DFT results

r2SCAN predicts that Ni in an interstitial position (Ni_i) in corundum-type Ga2O3 (charge state +2, 2 unpaired electrons) has a minimum principal value of the onsite force-constant tensor Φ_ii of the nickel atom of 17.3 eV/Å², an on-site IFC of Ni (intermediate axis) of 17.3 eV/Å² and an on-site spring constant k_max of nickel in the direction of greatest stiffness of 24.1 eV/Å².

PBEsol predicts that Ni at the Al position (Ni_Al) in AlN (charge state -1, 2 unpaired electrons) (remark: from a small supercell, whose images affect the defect strongly; sensitive to a small gap between the defect's levels; one k-point may split these falsely by several percent) has a minimum principal value of the onsite force-constant tensor Φ_ii of the nickel atom of 8.4 eV/Å², an on-site IFC of Ni (intermediate axis) of 9.4 eV/Å² and an on-site spring constant k_max of nickel in the direction of greatest stiffness of 11.6 eV/Å².